Computed values

When GeSiC2 (P3m1) (+2% biaxial strain in the (0001) plane, other dimensions held) is calculated with PBEsol, the static dielectric constant κ is 11.
We ran LDA on KBiZr2O6 (Pmm2) (remark: doubtful) and found that its effective mass of electrons is 1.38 m₀.
When Ge3Si (C2/m) (ε_[001] = +2%, uniaxial) is calculated with HSE06, the calculated minimum vertical band gap is 0.825 eV.
We ran rVV10 on InGaNSb (Cm) and found that its mean atomic volume is 22 Å³/atom.
We ran r²SCAN+D3(BJ)-ATM on Cd3MgZn2O6 (P31m) and found that its mean atomic volume is 14 Å³/atom.
We ran PBE+D3(BJ) on chalcostibite CuSbS2 (Pnma) (+1.6% biaxial strain in the (001) plane) and found that its effective mass of electrons is 0.42 m₀.
When PtInAl (F-43m) (+3.6% biaxial strain in the (001) plane) is calculated with LDA, the mean atomic volume is 20 Å³/atom.
When Si2GeO6 (C222) (-2% (010) biaxial strain) is calculated with LDA (remark: doubtful), the mh* (harmonic average over directions) is 2.787 m₀.
When GaAlN2 (P3m1) (lattice parameters set to InAlN2 values) is calculated with r2SCAN, the mean nearest-neighbor separation is 2.021 angstrom and the mean distance d_avg of the 4 nearest atoms from the Ga site is 2.054 angstrom.
We ran PBEsol on Ag3In (P-3m1) (+2.4% biaxial strain in (0001), no Poisson relaxation) and found that its minimum optical phonon frequency ω_min at the Γ point (imaginary modes negative) is 46.25 1/cm.
When AlInGa4N6 (Cm) (+1.5% shear strain between [100] and [010]) is calculated with PBE, the mh* (harmonic average over directions) is 0.450 m₀, the strain-induced change in total energy is 0.816 meV per atom and the shearing stress is 1.435 GPa.
We ran PBE on Li2MnFeO4 (P2) (-1% biaxial strain in the (001) plane) (remark: doubtful) and found that its c is 4.345 angstrom and its maximum distance from O to its first-shell neighbors is 2.225 angstrom.